First-principles data

BeIn2S4 (I-42m, no. 121) by DFT-HSE06 => calculated band gap 2.75 eV